Simulation summary

bcc Mo(110) / 9 atomic planes of O-terminated monoclinic MoO2(010) / bcc W(110) junction, layers given from bottom to top, coincidence supercell of 12:3:12 surface cells, strain ≤ 3.8%, close-packed directions rotated by 12° then 12° from one crystal to the next / r²SCAN (remark: an idealized interface; a layer is distorted or partly rebuilt; a lower structure may exist) / areal Bader charge density of the bottom Mo 5.3 e/nm² / areal Bader charge density of the MoO2 -11.2 e/nm² / areal Bader charge density of the top W 5.9 e/nm²
bcc Mo(110) / D022 Al3Nb(112) junction, stacking listed from the bottom, 12:3 coincidence supercell, up to 0.7% strain, close-packed rows aligned / r²SCAN (remark: an idealized interface) / areal Bader charge density of the bottom Mo -3.7 e/nm² / net Bader charge per area of the upper Al3Nb 3.7 e/nm²
bcc Mo/CsCl-type NiAl interface with contact planes Mo(110)//NiAl(110), layers listed bottom to top, 15:9 commensurate supercell, up to 1.3% strain, close-packed directions misaligned by 23° between successive crystals / r²SCAN (remark: an idealized interface) / areal Bader charge density of the bottom Mo -0.7 e/nm² / net Bader charge per area of the upper NiAl 0.7 e/nm²
the bcc Mo(110) / Mo-terminated A15 Mo3Si(001) junction, listed from the bottom up, matched at 20:6 surface cells, strained by up to 2%, each crystal's close-packed rows turned from the last one's by 10° / r²SCAN (remark: an idealized interface) / areal Bader charge density of the bottom Mo 0.3 e/nm² / net Bader charge per area of the upper Mo3Si -0.3 e/nm²
junction with 4 atomic layers of NaCl-type TaC(001) sandwiched between bcc Mo(110) electrodes, layers given from bottom to top, coincidence supercell of 7:5:7 surface cells, strain ≤ 0.8%, close-packed directions rotated by 9° then 9° from one crystal to the next / r²SCAN (remark: an idealized interface) / areal Bader charge density of the bottom Mo 1.9 e/nm² / areal Bader charge density of the TaC -3.9 e/nm² / areal Bader charge density of the top Mo 1.9 e/nm²
Mo/TiN/Mo sandwich with bcc (110) metal and a 7-plane, Ti-terminated B1 TiN(111) interlayer, bottom-up layer order, 10:9:10 surface-cell ratio, up to 0.9% applied strain, close-packed rows parallel / r²SCAN (remark: an idealized interface) / areal Bader charge density of the bottom Mo -6.0 e/nm² / areal Bader charge density of the TiN 11.9 e/nm² / areal Bader charge density of the top Mo -6.0 e/nm²
the bcc Mo(110) / D513 Ni2Al3(11-20) junction, listed from the bottom up, matched at 9:2 surface cells, strained by up to 1.9%, each crystal's close-packed rows turned from the last one's by 12° / r²SCAN (remark: an idealized interface) / areal Bader charge density of the bottom Mo -1.1 e/nm² / net Bader charge per area of the upper Ni2Al3 1.1 e/nm²
Mo/TaN/Mo sandwich with bcc (110) metal and a 7-plane, N-terminated B1 TaN(111) interlayer, layers given from bottom to top, coincidence supercell of 6:5:6 surface cells, strain ≤ 0.9%, close-packed directions rotated by 19° then 19° from one crystal to the next / r²SCAN (remark: an idealized interface) / areal Bader charge density of the bottom Mo 6.1 e/nm² / areal Bader charge density of the TaN -12.3 e/nm² / areal Bader charge density of the top Mo 6.3 e/nm²